First-principles data

We ran harmonic transition-state theory on rev-vdW-DF2 on the surface reaction AlH(N(CH$_3$)$_3$)(ads) → AlH(ads) + N(CH$_3$)$_3$(ads) on Ni$_2$Al$_3$(10$\bar{1}$1) with Al termination (remark: this method missed its lab check on barriers) and found that its log10 of the forward rate constant in s⁻¹ (200 °C) is 7.0, its log10 of the forward rate constant in s⁻¹ (300 °C) is 8.2, its log10 of the forward rate constant in s⁻¹ (400 °C) is 9.0 and its log10 of the backward rate constant in s⁻¹ (300 °C, per site at unit coverages) is 6.9.